At the r2SCAN level, an In atom (with a share of the trapped electrons; neighbours O at 2.13, 2.21, 2.32 and 2.35 Å; nearest metal Zn at 2.89 Å; 3.44 Å from the defect) at an O vacancy holding one H (charge -1; as H on metal; the missing O was bonded to 1 In, 1 Ga and 2 Zn; nearest metals Ga at 1.7 Å, Zn at 2.0 Å, Zn at 2.4 Å, In at 3.1 Å and Ga at 3.2 Å) in amorphous InGaZnO4 (remark: not checked against measurements; a learned potential made the glass; it may ionize in a larger cell; metals trap two of the electrons, and in HSE06 such forms are almost never as stable as charge +1; without the cell's charged background, about 0.2 eV higher per unit of positive charge; with the core hole its sign may differ) shows an In 1s BE shift (initial state only) vs. mean In BE of the defect-free film of 0.02 eV and an In 1s binding energy shift in the initial-state approximation, relative to the same atom without the defect of -0.01 eV.